First-principles data

## IrMgCa in Pnma
r2SCAN meta-GGA results
V/N: 21 Å^3/atom

## GaZnKBr4 in P2_1/m
r2SCAN+rVV10 results
V/N: 30 Å^3/atom

## AlInZnTe3Se in P1
r2SCAN+rVV10 results
V/N: 30 Å^3/atom

## Au5YCa4 in P4/mmm
r2SCAN meta-GGA results
V/N: 23 Å^3/atom